Computed values

With Stillinger-Weber (force field), we obtain for ordered Cd₀.₂₅Hg₀.₇₅S₀.₂₅Te₀.₇₅ in #25 (+0.75% uniaxial strain along [100]) a lowest ω_opt(Γ) (< 0 if imaginary) of 42.23 cm^-1.